Computed values

## Eu1 Ir2 Si2 (space group #139)
HSE06 results
spin magnetic moment μ$_{S}$ on the europium atom: 6.85 μB

## Eu1 K2 Se5 Si1 (space group #14)
r2SCAN results
spin magnetic moment μ$_{S}$ on the europium atom: 6.83 μB